Bi2TeSeCl2 (space group P3m1)
functional: r2SCAN+rVV10
mean atoms-in-molecules (AIM) charge on Bi: 1.19 e
mean atoms-in-molecules (AIM) charge on Te: -0.41 e
mean atoms-in-molecules (AIM) charge on Se: -0.64 e
mean atoms-in-molecules (AIM) charge on Cl: -0.66 e

Zn2PCl (space group I-42d)
functional: DFT (r2SCAN)
mean atoms-in-molecules (AIM) charge on Zn: 0.78 e
mean atoms-in-molecules (AIM) charge on P: -0.88 e
mean atoms-in-molecules (AIM) charge on Cl: -0.68 e

RhV3S6 (space group P-1)
functional: DFT (r2SCAN)
mean atoms-in-molecules (AIM) charge on Rh: 0.56 e
mean atoms-in-molecules (AIM) charge on V: 1.53 e
mean atoms-in-molecules (AIM) charge on S: -0.86 e

SrGaUO5 (space group C2/c)
functional: r2SCAN+U
mean atoms-in-molecules (AIM) charge on Sr: 1.66 e
mean atoms-in-molecules (AIM) charge on Ga: 1.92 e
mean atoms-in-molecules (AIM) charge on U: 2.86 e
mean atoms-in-molecules (AIM) charge on O: -1.29 e

Hf3Zr2As2 (space group C2/m)
functional: DFT (r2SCAN)
mean atoms-in-molecules (AIM) charge on Hf: 0.57 e
mean atoms-in-molecules (AIM) charge on Zr: 1.03 e
mean atoms-in-molecules (AIM) charge on As: -1.88 e

BaPd2P2 (space group P4/mmm)
functional: DFT (r2SCAN)
mean atoms-in-molecules (AIM) charge on Ba: 1.39 e
mean atoms-in-molecules (AIM) charge on Pd: -0.17 e
mean atoms-in-molecules (AIM) charge on P: -0.52 e

LaH(CN2) (space group P21/m)
functional: DFT (r2SCAN)
mean atoms-in-molecules (AIM) charge on La: 2.08 e
mean atoms-in-molecules (AIM) charge on C: 1.74 e
mean atoms-in-molecules (AIM) charge on N: -1.61 e
mean atoms-in-molecules (AIM) charge on H: -0.60 e

TlBe2PuF8 (space group P-1)
functional: r2SCAN+U
mean atoms-in-molecules (AIM) charge on Tl: 0.92 e
mean atoms-in-molecules (AIM) charge on Be: 1.78 e
mean atoms-in-molecules (AIM) charge on Pu: 2.38 e
mean atoms-in-molecules (AIM) charge on F: -0.86 e

MnB4 (space group Pnnm)
functional: DFT (r2SCAN)
mean atoms-in-molecules (AIM) charge on Mn: 0.74 e
mean atoms-in-molecules (AIM) charge on B: -0.19 e

Y2CoPt4Ga3 (space group P-4m2)
functional: DFT (r2SCAN)
mean atoms-in-molecules (AIM) charge on Y: 1.85 e
mean atoms-in-molecules (AIM) charge on Co: 0.30 e
mean atoms-in-molecules (AIM) charge on Pt: -1.32 e
mean atoms-in-molecules (AIM) charge on Ga: 0.42 e

ScZn5 (space group P6/mmm)
functional: DFT (r2SCAN)
mean atoms-in-molecules (AIM) charge on Sc: 1.54 e
mean atoms-in-molecules (AIM) charge on Zn: -0.31 e

Co2Ni7Pt2 (space group C2/m)
functional: DFT (r2SCAN)
mean atoms-in-molecules (AIM) charge on Co: 0.17 e
mean atoms-in-molecules (AIM) charge on Ni: 0.11 e
mean atoms-in-molecules (AIM) charge on Pt: -0.56 e

Rb3Ce2AcS6 (space group C2/m)
functional: r2SCAN+rVV10
mean atoms-in-molecules (AIM) charge on Rb: 0.80 e
mean atoms-in-molecules (AIM) charge on Ce: 1.89 e
mean atoms-in-molecules (AIM) charge on Ac: 2.06 e
mean atoms-in-molecules (AIM) charge on S: -1.37 e

Ca4GdO(BO3)3 (space group Cm)
functional: DFT (r2SCAN)
mean atoms-in-molecules (AIM) charge on Ca: 1.62 e
mean atoms-in-molecules (AIM) charge on Gd: 2.19 e
mean atoms-in-molecules (AIM) charge on B: 2.40 e
mean atoms-in-molecules (AIM) charge on O: -1.58 e

beta-CsSb (space group P21/c)
functional: r2SCAN+rVV10
mean atoms-in-molecules (AIM) charge on Cs: 0.70 e
mean atoms-in-molecules (AIM) charge on Sb: -0.70 e

Li3Nd2SmTe6 (space group C2/m)
functional: r2SCAN+rVV10
mean atoms-in-molecules (AIM) charge on Li: 0.91 e
mean atoms-in-molecules (AIM) charge on Nd: 1.76 e
mean atoms-in-molecules (AIM) charge on Sm: 1.76 e
mean atoms-in-molecules (AIM) charge on Te: -1.33 e

LaAu2Zn5 (space group Immm)
functional: DFT (r2SCAN)
mean atoms-in-molecules (AIM) charge on La: 1.62 e
mean atoms-in-molecules (AIM) charge on Au: -1.13 e
mean atoms-in-molecules (AIM) charge on Zn: 0.13 e

CaAu2F8 (space group P4/mcc)
functional: DFT (r2SCAN)
mean atoms-in-molecules (AIM) charge on Ca: 1.72 e
mean atoms-in-molecules (AIM) charge on Au: 1.58 e
mean atoms-in-molecules (AIM) charge on F: -0.61 e

TmAl3 (space group Pm-3m)
functional: DFT (r2SCAN)
mean atoms-in-molecules (AIM) charge on Tm: 1.13 e
mean atoms-in-molecules (AIM) charge on Al: -0.38 e

YbAu4 (space group I4/m)
functional: DFT (r2SCAN)
mean atoms-in-molecules (AIM) charge on Yb: 1.57 e
mean atoms-in-molecules (AIM) charge on Au: -0.39 e

Y5Al (space group Cmmm)
functional: DFT (r2SCAN)
mean atoms-in-molecules (AIM) charge on Y: 0.54 e
mean atoms-in-molecules (AIM) charge on Al: -2.26 e

Hf3ZnN (space group Cmcm)
functional: DFT (r2SCAN)
mean atoms-in-molecules (AIM) charge on Hf: 1.23 e
mean atoms-in-molecules (AIM) charge on Zn: -1.66 e
mean atoms-in-molecules (AIM) charge on N: -2.02 e

CaCu3Sn2 (space group C2/m)
functional: DFT (r2SCAN)
mean atoms-in-molecules (AIM) charge on Ca: 1.41 e
mean atoms-in-molecules (AIM) charge on Cu: -0.26 e
mean atoms-in-molecules (AIM) charge on Sn: -0.32 e

TaNb14W (space group Cmmm)
functional: DFT (r2SCAN)
mean atoms-in-molecules (AIM) charge on Ta: -0.09 e
mean atoms-in-molecules (AIM) charge on Nb: 0.08 e
mean atoms-in-molecules (AIM) charge on W: -1.00 e

Hf2GeAs (space group P4/mmm)
functional: DFT (r2SCAN)
mean atoms-in-molecules (AIM) charge on Hf: 1.69 e
mean atoms-in-molecules (AIM) charge on Ge: -1.67 e
mean atoms-in-molecules (AIM) charge on As: -1.70 e

NiPt12Zn3 (space group P4/mmm)
functional: DFT (r2SCAN)
mean atoms-in-molecules (AIM) charge on Ni: 0.56 e
mean atoms-in-molecules (AIM) charge on Pt: -0.25 e
mean atoms-in-molecules (AIM) charge on Zn: 0.81 e

Ca2ScRhO6 (space group P21/c)
functional: DFT (r2SCAN)
mean atoms-in-molecules (AIM) charge on Ca: 1.60 e
mean atoms-in-molecules (AIM) charge on Sc: 2.07 e
mean atoms-in-molecules (AIM) charge on Rh: 1.84 e
mean atoms-in-molecules (AIM) charge on O: -1.19 e

Ba6RhAu2In (space group R3)
functional: DFT (r2SCAN)
mean atoms-in-molecules (AIM) charge on Ba: 1.01 e
mean atoms-in-molecules (AIM) charge on Rh: -1.83 e
mean atoms-in-molecules (AIM) charge on Au: -1.39 e
mean atoms-in-molecules (AIM) charge on In: -1.24 e

Rb4Cu2BiAs (space group Amm2)
functional: r2SCAN+rVV10
mean atoms-in-molecules (AIM) charge on Rb: 0.71 e
mean atoms-in-molecules (AIM) charge on Cu: -0.22 e
mean atoms-in-molecules (AIM) charge on Bi: -1.18 e
mean atoms-in-molecules (AIM) charge on As: -1.24 e

Zr2NbRu (space group P4/mmm)
functional: DFT (r2SCAN)
mean atoms-in-molecules (AIM) charge on Zr: 1.17 e
mean atoms-in-molecules (AIM) charge on Nb: -0.68 e
mean atoms-in-molecules (AIM) charge on Ru: -1.66 e

PbMgPuO6 (space group P-31c)
functional: DFT (r2SCAN)
mean atoms-in-molecules (AIM) charge on Pb: 1.87 e
mean atoms-in-molecules (AIM) charge on Mg: 1.77 e
mean atoms-in-molecules (AIM) charge on Pu: 2.72 e
mean atoms-in-molecules (AIM) charge on O: -1.06 e

Na2LiBiI6 (space group R3)
functional: r2SCAN+rVV10
mean atoms-in-molecules (AIM) charge on Na: 0.86 e
mean atoms-in-molecules (AIM) charge on Li: 0.91 e
mean atoms-in-molecules (AIM) charge on Bi: 1.20 e
mean atoms-in-molecules (AIM) charge on I: -0.64 e